DFT results

Task: estimate the r2SCAN-L result for the Ti-Co-Al compound TiCo2Al2 (space group No. 139).
Answer: average DOS within approximately ±0.2 eV of the Fermi level 0.774 states/eV per atom, spin polarization near EF -21.19 % and maximum atom-resolved spin moment 1.394 μ_B